Simulation summary

Calculations on InGa₄AlP₄Sb₂ (Cm, monoclinic) with AM05 (remark: doubtful: it includes the strain energy of another functional's geometry) yield an E_mix (ref. In₅AlP₄Sb₂ and Ga₅AlP₄Sb₂, both Cm) of 8.378 meV atom⁻¹.